Computed values

cubic ordered SrTe0.75S0.25 (Pm-3m) was studied in PBEsol, where its theoretical smallest direct gap equals 1.652 eV.
monoclinic CuAu3Re (C2/c) (-2% biaxial strain in the (100) plane) was studied in r²SCAN, where its magnetic moment equals 0.43 μB/atom.
trigonal Fe2NbSr3S9 (P-3m1) was studied in optB86b-vdW, where its magnetic moment equals 0.42 μB/atom.
cubic InLu3C (Pm-3m) (+1.6% biaxial strain in the (110) plane) was studied in LAK, where its density of states within about 0.2 eV of the Fermi level equals 0.098 states/eV per atom.
rhombohedral ordered CdS0.5Se0.5 (R-3m) was studied in r²SCAN, where its formation energy equals -0.67 eV/atom.
trigonal Mo3Se2Te4 (P3m1) was studied in PBEsol+DMFT, where its largest lasting moment of a d shell in the paramagnet equals 0.074 μB and its largest instantaneous moment of a d shell equals 1.779 μB.
Within HSE06+D3(BJ), Ti2Pt3S3Se7 (P3m1) (at 3 GPa) is found to have a density of states within about 0.4 eV of the Fermi level of 0.141 states/eV per atom.
Within PET-OMAD-S (machine-learned potential), orthorhombic InCdPdPt (Pmmm) is found to have a lowest optical phonon at the zone centre (negative if imaginary) of 86.30 cm⁻¹.